First-principles data

Calculations on a complex of substitutional S on the O site and substitutional Nb on the Hf site in monoclinic HfO2 [P21/c] (charge 0, spin 1/2, on the O site with 3 Hf at a mean 2.08 Å, about C1 symmetry, nucleus: O with 1 Nb at 2.11 Å and 3 Hf at 2.15 to 2.24 Å, 2.11 Å from the atom with the most spin, the lower in isotropic coupling's size of 2 such) with r2SCAN on HSE06 geometries (remark: in a test radical the isotropic part was over 25% off the all-electron value) yield a ¹⁷O hyperfine coupling (A_xx + A_yy + A_zz)/3 of -2.66 MHz and an electron–nuclear dipolar coupling constant T for ¹⁷O (A∥ = A_iso + 2T) of -3.00 MHz.
Calculations on a complex of substitutional Y on the Al site and substitutional Y on the Al site in alpha-Al2O3 [R-3c] (charge -1, spin 1/2, about C1 symmetry, nucleus: O with 2 Al at 1.79 to 1.94 Å and 2 Y at 2.08 to 2.18 Å, 2.08 Å from the atom with the most spin) with hybrid DFT (HSE06) yield a ¹⁷O hyperfine coupling (A_xx + A_yy + A_zz)/3 of -0.52 MHz, an electron–nuclear dipolar coupling constant T for ¹⁷O (A∥ = A_iso + 2T) of -3.69 MHz, an electric quadrupole interaction constant eQV_zz/h of O-17 of -4.42 MHz, a η_Q of 0.30, a spin density integrated over the atom's Voronoi cell of 0.063 electrons and a net p-electron spin within the atom's projector augmented-wave sphere of 0.006 electrons.